Q: What does SevenNet-0 (machine-learned potential) give for Ga₆PN₃Sb₂ (Cm)?
A: The VRH shear modulus G is 12.76 GPa, the E_Hill is 34.60 GPa, the maximum zone-centre phonon frequency ω_max of the modelled cell is 437.3 cm-1, the Hill-averaged Poisson ratio is 0.355, the polycrystalline longitudinal elastic wave velocity vl is 3.379 km/s and the shear sound speed (polycrystalline) is 1.601 km/s.